Simulation summary

compound; case; functional; remark; hydrogen binding energy with respect to interstitial H 5.8 Å into amorphous InGaZn4O7 (positive = bound), Fermi level at the valence-band maximum of amorphous InGaZn4O7 [eV]; binding energy (positive if bound) relative to interstitial H 5.8 Å into the amorphous InGaZn4O7, Fermi level at the CBM of amorphous InGaZn4O7 [eV]
Hf on Zn's site with added H near the interface of amorphous HfO2 on amorphous InGaZn4O7; 2.1 Å into the amorphous InGaZn4O7 from interface 1; HSE06; "one site in one model; not checked against measurements"; 0.58; 0.58